First-principles data

DFT-r2SCAN predicts that Sn3Pd12Si [P4/mmm, No. 123] has a color coordinate L* of 86, a redness (a*) of -1, a b* of 4 and a chroma (C*ab) of 4.
DFT-r2SCAN predicts that V5CP2 [Pbam, No. 55] has a color coordinate L* of 81, a redness (a*) of 0.00, a b* of 2 and a chroma (C*ab) of 2.
DFT-r2SCAN gives Al2Ga5Zn4 [Immm, No. 71] a color coordinate L* of 94, a redness (a*) of 0.00, a b* of -1 and a chroma (C*ab) of 1.
DFT-r2SCAN predicts that Al3PdMg [Pnma, No. 62] has a color coordinate L* of 86, a redness (a*) of 1, a b* of 0.00 and a chroma (C*ab) of 1.
DFT-r2SCAN predicts that GaPd4La2Si3 [P-4m2, No. 115] has a color coordinate L* of 76, a redness (a*) of 3, a b* of 8 and a chroma (C*ab) of 9.
DFT-r2SCAN predicts that ZrRuAu2 [P4/mmm] has a color coordinate L* of 85, a redness (a*) of -1, a b* of -3 and a chroma (C*ab) of 3.
DFT-r2SCAN predicts that YbMnGe [P-62m] has a color coordinate L* of 76, a redness (a*) of -1, a b* of 2 and a chroma (C*ab) of 3.
DFT-r2SCAN gives GaFeNi2 [P4/mmm, No. 123] a color coordinate L* of 80, a redness (a*) of 1, a b* of -3 and a chroma (C*ab) of 3.